First-principles data

Within PBE+D3(BJ), an isolated sheet of gamma-ZnCl$_{2}$ (2 layers) is found to have a mean nearest-neighbour (NN) spacing of 2.289 Å, a geometric thickness (center to center of the outermost atoms) of 8.233 Å and an average interlayer spacing of 5.459 Å.
Within PBE+D3(BJ), an isolated sheet of ZrMoS$_{4}$ [Pmmn, no. 59] (1 layer) is found to have a mean nearest-neighbour (NN) spacing of 2.450 Å, a geometric thickness (center to center of the outermost atoms) of 3.206 Å, a lattice parameter a of 3.315 Å and a cell parameter along the b axis of 5.863 Å.
A thin (110)-oriented layer of Ra (about 11 Å thick, with Mo for the outermost Ra) was studied in PBEsol, where its mean nearest-neighbour (NN) spacing equals 3.422 Å, its geometric thickness (center to center of the outermost atoms) equals 4.605 Å and its first-neighbor distance from a substitutional site to the film's host atoms equals 3.422 Å.
The (0001) surface of InCu3O2 [R-3m] (9.8 Å film) was studied in PBE, where its mean nearest-neighbour (NN) spacing equals 1.946 Å, its slab thickness between the outermost nuclei equals 7.821 Å and its minimum nearest-neighbour distance equals 1.834 Å.
The (001) face of orthorhombic PtSi [Pnma, no. 62] (6.0 Å film) was studied in PBE, where its mean nearest-neighbour (NN) spacing equals 2.430 Å, its slab thickness between the outermost nuclei equals 4.924 Å and its minimum nearest-neighbour distance equals 2.408 Å.
The (11$\bar{2}$0) face of Co$_{2}$NiSi$_{6}$ [P$\bar{3}$m1, no. 164] (7.6 Å film) was studied in PBE, where its mean nearest-neighbour (NN) spacing equals 2.319 Å, its slab thickness between the outermost nuclei equals 5.867 Å and its minimum nearest-neighbour distance equals 2.283 Å.
Within rVV10, an isolated sheet of ordered Sn$_{0.5}$Ge$_{0.5}$Bi$_{2}$Te$_{4}$ [P$\bar{1}$, no. 2] (2 layers) is found to have a mean nearest-neighbour (NN) spacing of 3.101 Å, a geometric thickness (center to center of the outermost atoms) of 25.40 Å and an average interlayer spacing of 14.08 Å.
The (10-10) surface of wurtzite ZnTe [P63mc] (15.1 Å film) was studied in PBE, where its mean nearest-neighbour (NN) spacing equals 2.636 Å, its slab thickness between the outermost nuclei equals 13.03 Å and its minimum nearest-neighbour distance equals 2.551 Å.
Within PBE, a thin (11$\bar{2}$0)-oriented layer of Rh (about 8 Å thick, with Co for the outermost Rh) is found to have a mean nearest-neighbour (NN) spacing of 2.495 Å, a geometric thickness (center to center of the outermost atoms) of 6.321 Å and a first-neighbor distance from a substitutional site to the film's host atoms of 2.494 Å.
Within r2SCAN, the (10-10) surface of Mg4PBr5 [P-62m] (20.4 Å film) is found to have a mean nearest-neighbour (NN) spacing of 2.547 Å, a slab thickness between the outermost nuclei of 18.40 Å and a minimum nearest-neighbour distance of 2.412 Å.
Within PBEsol, the (111) surface of La3Mg [Pm-3m] (11.6 Å film) is found to have a mean nearest-neighbour (NN) spacing of 3.433 Å, a slab thickness between the outermost nuclei of 8.652 Å and a minimum nearest-neighbour distance of 3.427 Å.
Within PBEsol, the (11-20) surface of WC-type MoN [P-6m2] (8.5 Å film) is found to have a mean nearest-neighbour (NN) spacing of 2.105 Å, a slab thickness between the outermost nuclei of 6.991 Å and a minimum nearest-neighbour distance of 2.063 Å.
Within PBE+D3(BJ), an isolated sheet of SnMoS$_{2}$Se$_{2}$ [Cm, no. 8] (1 layer) is found to have a mean nearest-neighbour (NN) spacing of 2.499 Å, a geometric thickness (center to center of the outermost atoms) of 3.372 Å, a lattice parameter a of 3.299 Å and a cell parameter along the b axis of 6.489 Å.
The (11$\bar{2}$0) face of CoNi [P$\bar{6}$m2, no. 187] (8.6 Å film) was studied in PBEsol, where its mean nearest-neighbour (NN) spacing equals 2.382 Å, its slab thickness between the outermost nuclei equals 7.206 Å and its minimum nearest-neighbour distance equals 2.346 Å.
The (0001) surface of beta-Sn3N4 [P63/m] (6.9 Å film) was studied in PBE, where its mean nearest-neighbour (NN) spacing equals 2.016 Å, its slab thickness between the outermost nuclei equals 5.975 Å and its minimum nearest-neighbour distance equals 1.979 Å.
The (100) face of IrPtGe$_{2}$ [Pmn2$_{1}$, no. 31] (5.5 Å film) was studied in LDA, where its mean nearest-neighbour (NN) spacing equals 2.425 Å, its slab thickness between the outermost nuclei equals 3.646 Å and its minimum nearest-neighbour distance equals 2.401 Å.